Computed values

transition-state theory on HSE06-D3(BJ)//r2SCAN+rVV10 run on amorphous SiO2 with 4.1 OH/nm², W(CO)6 adsorbed on a full inhibitor layer of (dimethylamino)trimethylsilane (bound by SiMe3(NMe2) + H* → SiC3H9* + C2H7N; 2.8 per nm²), 1.45 nm² supercell, gas pressure 10 Pa (remark: not checked against measurements; one patch of a glass that a learned potential made; the slab has a lower form; with estimated vibrations) finished: log₁₀ of the equilibrium fractional surface coverage of the undissociated molecule at 250 °C, reactions excluded = -7.4
PBE0-D3(BJ) run on gaseous MoCl5(NCO) finished: shortest center-to-ligand Mo-Cl distance = 2.276 Å, maximum centre–ligand Mo–Cl bond distance = 2.286 Å, d(Mo-N), centre to ligand = 1.920 Å, IAO charge on the central Mo = 1.36 e, q(Mo) of the central atom from Bader analysis = 2.42 e
DFT-PBEsol run on wurtzite Al0.75Sc0.25N with La on 16.7% of the cation sites, (0001) film at -3% biaxial strain, one quasi-random Al28Sc12La8N48 cell, single domain (remark: the same calculation in r2SCAN+rVV10 missed its lab check) finished: clamped-film piezoelectric coefficient d33,f along the film normal = 5.04 pm/V
LAK on r2SCAN geometries run on amorphous InGaZnO4 quenched at 270 K/ps, H atom (neighbours Ga at 1.57 Å (which has 3 O), Ga at 2.03 Å (4 O); nearest O at 2.39 and 2.60 Å) at interstitial H (charge -1; as H on metal; nearest metals Ga at 1.6 Å, Ga at 2.0 Å, In at 2.6 Å, Zn at 3.5 Å and Zn at 3.5 Å) (remark: such values missed their lab check, which had only other elements; a learned potential made the glass; usually not the lowest form at this charge) finished: NQCC C_Q for ²H = 0.080 MHz, EFG asymmetry parameter η = 0.25